Calculated properties

Calculations on ZrTaWMo (Pm, monoclinic) with hybrid DFT (HSE06) yield a calculated band gap of 0.00 eV.
With OFR2, we obtain for PtZn3 (P63/mmc) a volume of 13.8 Å³ per atom.
Calculations on MgLa2ZrO6 (R3) with SevenNet-l3i5 (machine-learned potential) yield a shear modulus (Hill average) of 60.61 GPa, a Young's modulus (Hill average) of 152.8 GPa, an elastic constant C11 of 237.7 GPa, an elastic constant C12 of 108.5 GPa, an elastic constant C13 of 54.67 GPa and an elastic constant C33 of 122.8 GPa.
With SCAN0, we obtain for Mg2GeSiP4 (I-4) (on the lattice of Mg2SnSiP4) a calculated smallest direct gap of 3.171 eV.
Calculations on TiCr2SiC4 (P3m1) with TPSS yield a volume of 11.0 Å³ per atom.
Calculations on Sc₆TaSbO₂ (Fm3̄m, cubic) with DFT (LDA) yield a density of states within about 0.2 eV of the Fermi level of 1.104 states/eV per atom.
With DFT (r2SCAN), we obtain for SnGe5 (Imm2) (+3% biaxial strain in the (010) plane) a lattice constant a of 4.240 Å, a lattice constant b of 12.21 Å, a lattice constant c of 6.010 Å, a density of 5.142 g/cm³, a mean distance to the nearest neighbour of 2.513 Å and a shortest distance from Ge to its first shell of neighbours of 2.481 Å.
Calculations on Nb₅Ga (Cmmm, orthorhombic) with DFT-PBEsol yield a volume of 17.0 Å³ per atom.